Computed values

compound, symmetry, case, theory, result
molybdenum, -, uniaxial strain ε = +0.5% along [110], HLE17, electronic DOS in a window of about ±0.2 eV centered on the Fermi energy 0.741 states/eV per atom; mean carrier speed at the Fermi energy 7.613 10⁵ m/s
intermetallic TiIrRhPt, Pmmm, uniaxial strain ε = +3% along [100], PET-OMAD-S (machine-learned potential), total energy per atom referenced to zero strain 11.78 meV per atom; applied uniaxial stress (σ > 0 for tension) 8.743 GPa
CaGa2P2O7, R32, -, HSE06+BSE, lowest direct exciton binding energy 0.911 eV; energy of the lowest optically active exciton 4.187 eV; n_BSE(589 nm) 1.878
Mg4YSc3Ir2, Amm2, "-2.25% biaxial strain in the (010) plane, other dimensions held", r²SCAN, electronic DOS in a window of about ±0.2 eV centered on the Fermi energy 0.421 states/eV per atom; total energy per atom referenced to zero strain 8.648 meV per atom; average in-plane stress (tensile positive) -3.144 GPa